Q: What does scalar-relativistic r²SCAN give for an isolated neutral Cr–Rb atom pair (lowest-lying state found, unrestricted orbitals)?
A: The S² expectation value at an internuclear distance of 1.2 Å is 3.76, the S² expectation value at an internuclear distance of 1.3 Å is 3.77, the S² expectation value at an internuclear distance of 1.4 Å is 3.79, the S² expectation value at an internuclear distance of 1.5 Å is 8.77, the S² expectation value at an internuclear distance of 1.6 Å is 8.79 and the S² expectation value at an internuclear distance of 1.8 Å is 8.83.

Q: What does HSE06 on r²SCAN geometries give for an O atom (bonded to 1 In and 2 Ga; 3.83 Å from the defect) at an O vacancy holding one H (charge +1; as H on metal; the missing O was bonded to 2 Ga and 1 Zn; nearest metals Ga at 1.9 Å, Zn at 1.9 Å, Ga at 2.4 Å, Ga at 2.4 Å and Ga at 3.4 Å) in amorphous In-Ga-Zn-O (In:Ga:Zn = 2:1:1) (remark: such values missed their lab check; a learned potential made the glass; the sign means little, as η is near 1)?
A: The ¹⁷O C_Q is 4.78 MHz.

Task: estimate the harmonic transition-state theory on rev-vdW-DF2 result for the surface reaction CCHCHCHCHO_ads → CCHCHCHCO_ads + H_ads on single-crystal Ni(111) (remark: this method missed its lab check on barriers).
Answer: log10 k_fwd (s⁻¹) at 200 °C 8.1, log10 k_fwd (s⁻¹) at 300 °C 9.0, log10 k_fwd (s⁻¹) at 400 °C 9.7 and log10 of the reverse rate constant in s⁻¹ at 300 °C, per site at unit coverages 5.2

Task: estimate the DFT-HSE06 result for Ti on B's site in Al7BN8 (Cm) (an ordered alloy) (remark: less sure for a partly filled d or f shell; the host's gap may be too narrow; this method missed its lab check).
Answer: (+1/0) donor level above the valence band 3.08 eV, (+1/0) donor level below the conduction band 1.98 eV, (0/-1) acceptor level above the valence band 4.29 eV and (0/-1) acceptor level below the conduction band 0.76 eV

Task: estimate the r²SCAN-D4//ωB97X-D3(BJ) result for the metathesis reaction RhCl3 + Zn(C2H5)2 → Rh(C2H5)Cl2 + Zn(C2H5)Cl in the gas phase (remark: not checked against measurements; a ground state's spin is unsure).
Answer: activation enthalpy at 298 K relative to the separated reactants on the singlet surface -37.3 kJ/mol

Q: What does LDA on r²SCAN+rVV10 geometries give for a shorted FeCAP made of (001)-oriented Pca21 ZrO2 and Ti(0001) electrodes (8 cation layers thick, hcp Ti strained to match the film, abrupt interfaces, single domain, polarization relative to cubic fluorite) (remark: the same calculation in HSE06 missed its lab check; the film became distorted at an interface)?
A: The n-type SBH (polarization away from the interface) is 0.54 eV, the Φ_n (P pointing toward the interface) is 0.49 eV, the p-type SBH (polarization away from the interface) is 3.25 eV and the Φ_p (P pointing toward the interface) is 3.30 eV.

Task: estimate the TASK result for an O vacancy near the interface of monoclinic HfO2(001) on amorphous SiO2 (5.9 Å into the monoclinic HfO2 from interface 2, at a site bonded to 3 Hf) (remark: one site in one model; the same calculation in HSE06 missed its lab check).
Answer: effective correlation energy U (negative for negative-U behavior), charge state +1 0.43 eV, effective correlation energy U (negative for negative-U behavior), charge state 0 1.21 eV and effective correlation energy U (negative for negative-U behavior), charge state -1 0.19 eV

Q: What does r²SCAN+rVV10//rev-vdW-DF2 give for the reaction CH3O* → CH3* + O* on Mo(111) (remark: not checked against measurements)?
A: The surface reaction energy ΔE, each adsorbate in its own cell is -1.13 eV.

Task: estimate the r²SCAN ΔSCF on r²SCAN+rVV10 geometries result for an O atom (bonded to O, and to Si and Co of the surface; one of 2 alike) of intact adsorbed O3 on adsorbate-free (111) surface of CoSi2 with Si/Co/Si as its top three atomic layers (at a coverage of 0.91/nm²) (remark: its lab check passed, but had no case like this; at best metastable, as a reacted form is lower).
Answer: O 1s binding energy (referenced to the Fermi level, calibrated to one measured line) 531.83 eV

Task: estimate the detailed balance with unit sticking on r²SCAN+rVV10//rev-vdW-DF2 result for the MoBr4–MoSi2(110) adsorption system (tetragonal substrate, molybdenum/silicon surface termination) (remark: the same calculation in rev-vdW-DF2 missed its lab check on binding energies).
Answer: base-10 logarithm of the desorption rate constant in s⁻¹ at 200 °C -38.7, base-10 logarithm of the desorption rate constant in s⁻¹ at 300 °C -28.7 and base-10 logarithm of the desorption rate constant in s⁻¹ at 400 °C -21.8

Task: estimate the RPBE result for the Σ11 (441)/(-2-25)[1-10] asymmetric tilt grain boundary in CsCl-type NiAl (remark: not checked against measurements).
Answer: interfacial work of separation 2.56 J m-2

Task: estimate the PBEsol (partly with r²SCAN force constants) + T-matrix and Boltzmann transport result for In-site Li in c-indium oxide (indium site of C2 point symmetry, charge q = -2, scattering from mobile carriers omitted, [defect] = 1 × 10²⁶ m⁻³) (remark: the same calculation in r2SCAN missed its lab check on dopants that give free carriers; the defect's scattering is probably a little low; the change in the bonds probably reaches beyond the atoms calculated; rough, as an atom is too loosely held to be harmonic).
Answer: phononic thermal conductivity k_ph at 200 K 16.6 W m⁻¹ K⁻¹, phononic thermal conductivity k_ph at 400 K 8.11 W m⁻¹ K⁻¹ and phononic thermal conductivity k_ph at 600 K 5.60 W m⁻¹ K⁻¹